Computed values

* Pt2Se3Te [P21/m], atomically thin sheet, 1-layer-thick film: HSE06+D3(BJ) (remark: doubtful: this k-mesh is coarse for a metal) CBM depth below vacuum 4.70 eV
* TaCuZn2(110) surface [P4mm], 5.9 Å thick film: HSE06 calculated electronic band gap 0.00 eV